Simulation summary

Q: What does HSE06 give for a neutral F vacancy in AcGaF6 (space group R-3m, #166) (24 atoms/cell)?
A: The theoretical largest gap near EF is 4.584 eV, the theoretical E_LUMO − E_HOMO is 1.957 eV, the net magnetic moment of the simulation cell (spin only) is 1 μB and the largest on-site spin moment is 0.178 μB.